Simulation summary

Q: What does DFT (r2SCAN) give for Pd14 Ta1 Zr1 (P4/mmm, tetragonal)?
A: The Fermi-level density of states is 0.80 per eV per atom.